Calculated properties

Formula	Space group	Case	Theory	Remark	Work function Φ [eV]
tetragonal NiCu2Zn3 (1 1 0) surface	P4/mmm, #123	thickness t = 7.6 Å	r2SCAN meta-GGA	-	4.46
tetragonal Nb3Ag2 (1 1 0) surface	I4/mmm, #139	thickness t = 9.5 Å	WC	-	4.29
cubic Ti2MoCu (1 1 0) surface	Fm-3m, #225	thickness t = 4.3 Å	HSEsol	-	4.26
rhombohedral Bi2AsTe (10-10) surface	R-3m, #166	thickness t = 7.8 Å	HSE06 hybrid DFT	-	4.44
hexagonal Hf3PdNi2Al3 (10-10) surface	P-62m, #189	thickness t = 12.0 Å	DFT (PBEsol)	-	4.03
trigonal Ru4RhNi (11-20) surface	P3m1, #156	thickness t = 5.3 Å	DFT (PBEsol)	-	4.61
HfMn2P2	I4/mmm	(100) surface, 3.8 Å film	DFT-LDA	-	4.77
SrScIn	-	(100) film, about 7 Å thick, orientation given in the ordered crystal's axes, with aluminum in place of the outermost indium	TM	-	3.23
monoclinic Pt2Ni8Ga (1 1 0) surface	C2/m, #12	thickness t = 3.5 Å	r2SCAN meta-GGA	-	4.75
YO	R-3m	(10-10) surface, 10.3 Å film	DFT-LDA	-	3.11
tetragonal Fe3Co2Pd (1 1 0) surface	P4/mmm, #123	thickness t = 3.8 Å	r2SCAN meta-GGA	-	4.75
orthorhombic Nb2W2Mo (1 1 0) surface	Fmm2, #42	thickness t = 6.5 Å	HSE06 hybrid DFT	-	3.92
trigonal Sc3RuPt2 (10-10) surface	P-3m1, #164	thickness t = 15.8 Å	optB86b-vdW	-	3.74
cubic TiRuFeAl (1 1 0) surface	F-43m, #216	thickness t = 4.2 Å	DFT-LDA	-	4.40
rhombohedral SbSe2	R-3m, #166	sheet, thickness 1 layer	rVV10	-	5.58
monoclinic Hf2ZrV2Se10	C2/m, #12	sheet, N = 2 layers	DFT-LDA	-	5.83
tetragonal Hf5VRu4 (1 0 1) surface	P4/mmm, #123	thickness t = 12.6 Å	HSE06 hybrid DFT	not the ground state; doubtful	3.73
tetragonal HfCu4Zn4 (1 0 0) surface	I4/mmm, #139	thickness t = 8.4 Å	DFT (PBEsol)	-	4.63
Sc6AgTe2	P-62m	(10-10) surface, 13.5 Å film	HSE06 hybrid DFT	-	3.61
In2SbSe	P4/mmm	(110) surface, 14.8 Å film	r2SCAN meta-GGA	doubtful	4.40
cubic MgAuSb (1 1 0) surface	F-43m, #216	thickness t = 9.1 Å	v2-sregTM	-	4.04
orthorhombic Ba3Sr2Ca (1 0 0) surface	Cmmm, #65	thickness t = 9.9 Å	optB88-vdW	-	2.44
monoclinic U2SbAsSe2 (0 1 0) surface	P21/m, #11	thickness t = 4.0 Å	DFT-LDA	-	4.58
orthorhombic ordered Zr0.5Ti0.5Si2 (1 0 0) surface	Pmma, #51	thickness t = 7.2 Å	r2SCAN meta-GGA	-	4.37